At the r2SCAN level, C on Si's site near the interface of SiO2 on the polar faces of 4H-SiC (1.4 Å into the 4H-SiC from interface 2, the C face, (000-1), of 4H-SiC against SiO2, at a site bonded to 4 C) (remark: one site in one model; shallow levels aren't counted; includes a wider rearrangement of the stack) shows a stable charge state q at E_F = E_V (4H-SiC) of 2 e and a q(E_F = E_C), 4H-SiC of 0.00 e.